Crystal & Space group & System & Theory & Remark & Result \\
\hline
monoclinic HfO2 & P21/c & interstitial O next to interstitial O, charge +1, at a 3-fold site of O, C1 symmetry, local vibrational mode: the 2nd highest of 2 & RPBE at r2SCAN's lattice & its lab check passed, but had no case like this & harmonic frequency ω 875 cm⁻¹ \\
amorphous InGaZnO4 of low density (5.24 g/cm³) & - & O atom (bonded to 2 In, 1 Ga and 1 Zn; 3.06 Å from the defect) at an O vacancy holding one H (charge +1; as H on metal; the missing O was bonded to 2 In and 2 Zn; nearest metals In at 2.0 Å, Zn at 2.2 Å, In at 2.2 Å, Zn at 2.3 Å and Ga at 3.4 Å) & r²SCAN & not checked against measurements; a learned potential made the glass; without the cell's charged background, about 0.2 eV higher per unit of positive charge; with the core hole its sign may differ & initial-state chemical shift of the O 1s binding energy from its mean in the defect-free film 0.08 eV; initial-state O 1s core-level binding energy shift relative to the same atom in the defect-free structure -0.01 eV \\
aqueous conversion of [Bi(OH)4]⁻ (seesaw, singlet) to [Bi(OH)4(H2O)]⁻ (square pyramidal, singlet) & - & equation balanced using liquid H2O & ωB97M-V/SMD//B3LYP-D4 with 12 explicit outer waters and a learned potential's vibrations & not checked against measurements; unsure by about 10 kJ/mol & change in standard Gibbs free energy at 25 °C 5.0 kJ/mol \\
B-Nb$_2$O$_5$ & - & Li interstitial & r2SCAN with HSE06 band edges & a lower state may be missing & zero-phonon line energy E$_{ZPL}$ for capture of a hole by the defect with charge 0 3.89 eV; relaxation energy for hole capture in charge state 0 0.70 eV; average vibrational quantum for hole capture by a center of charge 0 91 meV; lower bound on the HR factor for hole capture at charge 0 7.7; classical nonradiative hole-trapping barrier (defect charge 0 before capture) 3.67 eV; emission FWHM at 300 K for hole capture in charge state 0 0.61 eV \\
reaction HBr* + O* → OH* + Br* on Si-terminated hexagonal MoSi2(10-11) & - & - & rev-vdW-DF2 & this method missed its lab check & transition-state energy relative to the separately adsorbed reactants 0.16 eV \\
Cl at the Σ13 (431)[-111] symmetric tilt grain boundary in fcc Cu & - & one solute atom per 0.98 nm² & r²SCAN & only its sign was checked against measurements & Rice-Wang ΔW$_{sep}$ per solute, most favorable free-surface site on either side of the fracture (< 0 embrittling) -2.86 eV; Δ(2γ_int), solute at its most stable site on either fracture surface -0.47 J/m² \\
bixbyite In$_2$O$_3$ & - & Li dopant on an In site, charge -1, spin 1/2, on the In site with 6 O at a mean 2.19 Å, about C1 symmetry, nucleus: In with 6 O at 2.13 to 2.28 Å, 4.77 Å from the atom with the most spin & HSE & this charge is never the stable one; the isotropic part lacks core polarization & isotropic hyperfine coupling constant a$_{iso}$ for ¹¹⁵In -35.6 MHz; ¹¹⁵In dipolar hyperfine coupling T (A∥ = A$_{iso}$ + 2T) 1.52 MHz \\
decomposition of surface-bound cyclo[C(C(C)(CH$_3$))CHCHC(CH)CHCH] to adsorbed cyclo[C(C(C)(CH$_3$))CHCHC(C)CHCH] and adsorbed H over Ru(10-11) & - & - & harmonic transition-state theory on rev-vdW-DF2 & this method missed its lab check on barriers & base-10 logarithm of the forward reaction rate constant in s⁻¹ at 200 °C 8.7; base-10 logarithm of the forward reaction rate constant in s⁻¹ at 300 °C 9.6; base-10 logarithm of the forward reaction rate constant in s⁻¹ at 400 °C 10.2; log10 of the site-normalized backward rate constant in s⁻¹ at unit coverages, 300 °C 6.2 \\
amorphous 4:2:3 indium-gallium-zinc oxide & - & O atom (bonded to 3 In and 1 Zn; 3.41 Å from the defect) at an O vacancy (charge +2; the missing O was bonded to 2 In, 1 Ga and 1 Zn; nearest metals Zn at 2.0 Å, In at 2.3 Å, In at 2.4 Å, Ga at 2.5 Å and Ga at 2.7 Å) & HSE06 on r2SCAN geometries & such values missed their lab check; a learned potential made the glass & C_Q(¹⁷O) 4.32 MHz \\
gas-phase ion-pair formation e⁻ + TiCl2(NEt2) → TiCl(NEt2)⁺ + Cl⁻ + e⁻ & - & - & B2GP-PLYP-D3(BJ)//ωB97X-D3(BJ) & not checked against measurements & thermodynamic threshold (T = 0 K) 7.55 eV \\
polar orthorhombic (Pca21) HfO2 with Gd on 12.5% of the cation sites and compensating vacancies on 3.12% of the O sites & - & (001) film at -2% biaxial strain, one quasi-random Hf28Gd4O62 cell & r2SCAN+rVV10 & not checked against measurements; 4f levels left out & calculated band gap (counting any defect levels) 4.30 eV \\
gaseous TaEtCl4⁻ & - & doublet, anion of: tetrachloro(ethyl)tantalum & ωB97X-D3(BJ) & - & Hirshfeld atomic charge of Ta 0.43 e; ethyl group Hirshfeld charge q(Et) -0.24 e; lowest net atomic charge on Cl from Hirshfeld population analysis -0.33 e; highest net charge on an individual chlorine atom from Hirshfeld population analysis -0.25 e; net Hirshfeld spin population at the Ta site 0.78; Hirshfeld spin population summed over the atoms of the ethyl ligand 0.04 \\
Mo(NH$_3$) → Mo + NH$_3$ (gas phase) & - & - & CCSD(T)//ωB97X-D3(BJ) & not checked against measurements; a ground state's spin is unsure & 0 K bond dissociation energy 0.23 eV \\
orthorhombic IrSi & Pnma & randomly located iridium vacancy defects (V_Ir), 6.0 defects per 100 lattice sites, i.e. 12% of the Ir sublattice, static lattice, directionally averaged & PBEsol + Kubo-Greenwood & not checked against measurements; over 15% unsure, as the sampled cells differ; the true value may be far higher, owing to localization; part may come from the host's own distortion & residual electrical resistivity 283 μΩ-cm; specific residual resistivity of the defects ρ$_0$/c 47 μΩ cm per % of sites \\
Hf$_{0.5}$Zr$_{0.5}$O$_2$:Sc (Pca2₁, 6.25% cation-site substitution, 1.56% of O sites vacant for charge balance) & - & biaxially strained (0%) (111) film, one Hf$_{15}$Zr$_{15}$Sc$_2$O$_{63}$ special quasi-random supercell, monodomain state, direction 1 the long axis and direction 3 the polar axis, with P measured from fluorite & r2SCAN+rVV10 & not checked against measurements & elastic stiffness C$_{11}$ 381 GPa; elastic stiffness C$_{22}$ 394 GPa; elastic stiffness C$_{33}$ 393 GPa; elastic stiffness C$_{23}$ 131 GPa; elastic stiffness C$_{13}$ 116 GPa; elastic stiffness C$_{12}$ 152 GPa \\
the reaction Si(CH3)3(OH)* → Si(CH3)2(OH)* + CH3* on Mo(110) & - & - & optB88-vdW//rev-vdW-DF2 & the same calculation in rev-vdW-DF2 missed its lab check; the saddle is mainly another motion than the bond's breaking & barrier height from the adsorbed reactant to the transition state 0.76 eV; energy of the activated complex relative to the reactant in the gas phase -0.32 eV \\
rutile TiO2 & - & (100) film at 0% biaxial strain, space group I212121, the ideal rutile cell's axes, single domain at 0 K and fixed strain & GGA-PBEsol & the same calculation in r2SCAN+rVV10 missed its lab check; its symmetry isn't settled; undoped rutile TiO2 comes out much too soft & directionally averaged static relative permittivity ε$_r$ 498; out-of-plane static κ 294; static κ along the a axis 294; static dielectric tensor component ε$_{bb}$ 298; total (ionic + electronic) dielectric constant in the c direction 900 \\
clean (110)-oriented RuAl surface & - & Si atom (bonded to 4 O, and to Ru of the surface) of intact adsorbed Si(OEt)4, at a coverage of 1.00/nm² & r2SCAN ΔSCF on r2SCAN+rVV10 geometries & not checked against measurements; at best metastable, as a reacted form is lower & core-level Si 2p3/2 binding-energy shift (relative to Si bonded to 4 O in gaseous Si(OEt)4, after adding the adsorbate-free surface's work function) -1.48 eV; initial-state part of the Si 2p3/2 shift (relative to Si bonded to 4 O in gaseous Si(OEt)4, after adding the adsorbate-free surface's work function) 1.42 eV; final-state (screening) part of the Si 2p3/2 shift (relative to Si bonded to 4 O in gaseous Si(OEt)4, after adding the adsorbate-free surface's work function) -2.90 eV \\
gas-phase reaction C6H5NH2 + SiCl(OSiH3)3 → HCl + Si(OSiH3)3(NHC6H5) & - & second reactant: a molecular model of a chloride; surface modeled: silica & transition-state theory with Eckart tunneling on ωB97M-V//ωB97X-D3(BJ) & not checked against measurements & log10(k$_∞$/cm³ molecule⁻¹ s⁻¹) at 100 °C -23.6; log10(k$_∞$/cm³ molecule⁻¹ s⁻¹) at 200 °C -22.4; log10(k$_∞$/cm³ molecule⁻¹ s⁻¹) at 300 °C -21.5; log10(k$_∞$/cm³ molecule⁻¹ s⁻¹) at 400 °C -20.9 \\
H-covered 4H-SiC(0001) with bilayer steps, apart from the reacting sites & - & reaction SiH3* + H* → SiH2* + H2(g) (elimination from an adsorbed fragment; the group's H leaves with the other site's H, and its Si atom bonds to that site) at two neighbouring atoms of a step's edge (C-SiH3 and C-H), surface cell area 2.62 nm² & RPBE//r2SCAN+rVV10 & not checked against measurements & energy change of reaction, final state = separated products 2.02 eV; reaction energy with products still adsorbed 2.05 eV; desorption energy E$_{des}$ (gaseous product) -0.03 eV \\
NO adsorbed on Si(111), with one H on each top Si atom & - & coverage 0.87 per nm², intact & r2SCAN+rVV10 & at best metastable, as a reacted form is lower in r2SCAN+rVV10 & closest nonbonded contact between adsorbate N and surface H 2.56 Å; largest N-O bond length change upon adsorption 0.001 Å \\
HN(CH$_3$)$_2$(a) → N(CH$_3$)$_2$(a) + H(a) on the Si-terminated (10-12) face of TaSi$_2$ & - & - & rev-vdW-DF2 & - & d$_{TS}$(N-H), breaking bond 1.61 Å; magnitude of the TS imaginary frequency with the slab atoms held fixed 930 cm⁻¹; q$_{Bader}$(ads) at the TS -0.74 e; E$_{ZPE}$(TS) − E$_{ZPE}$(IS) -0.24 eV \\
amorphous Al$_2$O$_3$ surface with an OH density of 7.2 nm⁻² & - & tricarbonyl(trimethylenemethane)ruthenium adsorbed on a full inhibitor layer of acetic acid (bound by AcOH + OH* → C2H3O2* + H2O; 5.4 per nm²), less one molecule per cell,, 1.11 nm² surface unit cell & optB88-vdW//r2SCAN+rVV10 & not checked against measurements; one patch of a glass that a learned potential made; the reference layer relaxed to a lower form; the slab has a lower form & molecular E$_{ads}$, negative for exothermic adsorption -0.77 eV \\
Ga DB backed by three As atoms near the GaAs(110)/HfO$_2$ interface & - & 1.0 Å into the GaAs from interface 2, the lower (110) face of GaAs against HfO2, total charge 0, reaction: Ga• + H2 → Ga-H + H & r²SCAN & one path at one site in one model; the released atom ends up bonded, not free; not checked against measurements & initial-state energy, E$_{IS}$, with the lone neutral dangling bond and H$_2$ in the gas phase as the energy zero 0.30 eV; transition-state energy, E$_{TS}$, with the bare neutral dangling bond and H$_2$ in the gas phase as the energy zero 0.82 eV; ΔE$_{FS}$ vs. DB⁰ + H$_2$(g) 0.24 eV; asymptotic reaction energy (separated reactants to separated products) 1.57 eV \\
isolated neutral Kr–Xe diatomic system & - & zero of energy at infinitely separated atoms, lowest electronic state obtained & scalar-relativistic PBE0 & the same calculation in r2SCAN missed its lab check on noble gases' repulsion below 80 eV & interatomic potential energy U(r) at r = 0.7 Å 981.4 eV; interatomic potential energy U(r) at r = 0.8 Å 601.2 eV; interatomic potential energy U(r) at r = 0.9 Å 384.6 eV; interatomic potential energy U(r) at r = 1 Å 258.2 eV; interatomic potential energy U(r) at r = 1.1 Å 179.5 eV; interatomic potential energy U(r) at r = 1.2 Å 127.5 eV \\
the gas-phase reaction [BCl2(NH2)]2 → 2 BCl2(NH2) & - & - & PBE0-D3(BJ) & not checked against measurements & ΔH$_{diss}$(298 K) 74.9 kJ/mol; ΔrS(298 K, 1 bar) 204 J/(mol K) \\
reaction Ta(N(CH3)2)3(NH)* → Ta(HN(CH3)2)(N(CH3)2)2N* on N-terminated ε-TaN(10-11) & - & - & optB88-vdW//rev-vdW-DF2 & this method puts whole depositions too far uphill & reaction energy with each species adsorbed separately 0.40 eV \\
gas-phase reaction AgCl → Ag + Cl & - & - & a collision-limit estimate on ωB97M-V//PBE0-D3(BJ) & not checked against measurements & common logarithm of an upper bound on the high-pressure-limit rate constant in s⁻¹ at 200 °C -21.4; common logarithm of an upper bound on the high-pressure-limit rate constant in s⁻¹ at 300 °C -15.1; common logarithm of an upper bound on the high-pressure-limit rate constant in s⁻¹ at 400 °C -10.7 \\
amorphous In-Zn oxide (In:Zn = 2:1) & - & Zn atom (bonded to 4 O at 1.96 to 2.05 Å), defect-free, quenched sample 2 & r²SCAN & such values missed their lab check; a learned potential made the glass & ⁶⁷Zn quadrupole coupling constant (C_Q) 9.0 MHz; EFG asymmetry parameter η 0.46 \\
bare wurtzite ZnO(10-10) & - & reaction WF6 → WF5* + F* (dissociative adsorption), 1.34 nm² cell & transition-state theory on HSE06-D3(BJ)//r2SCAN+rVV10 & r2SCAN+rVV10 missed its lab check on barriers & log10[k(100 °C)/s⁻¹], starting from the adsorbed state 8.9; log10[k(200 °C)/s⁻¹], starting from the adsorbed state 9.8; log10[k(300 °C)/s⁻¹], starting from the adsorbed state 10.4; log10[k(400 °C)/s⁻¹], starting from the adsorbed state 10.8 \\
third transition state in the aqueous cleavage of the Ge-O bond of Ge(OH)2F-OGe(OH)3 (a cluster model of GeO2) by water & - & 3 further explicit waters, in pure water, associative path; at this point: H transfer & ωB97M-V/SMD//B3LYP-D4 & - & Wiberg bond order between the central Ge and the leaving O 0.47; IAO partial charge of the central Ge 1.77 e; IAO charge on the leaving O -0.86 e \\
isolated neutral N–Ag diatomic system & - & zero of energy at infinitely separated atoms, lowest electronic state obtained & scalar-relativistic ωB97M-V & not checked against measurements & interatomic potential energy U(r) at r = 0.45 Å 916.9 eV; interatomic potential energy U(r) at r = 0.5 Å 681.0 eV; interatomic potential energy U(r) at r = 0.6 Å 373.7 eV; interatomic potential energy U(r) at r = 0.7 Å 208.3 eV; interatomic potential energy U(r) at r = 0.8 Å 120.4 eV; interatomic potential energy U(r) at r = 0.9 Å 72.04 eV \\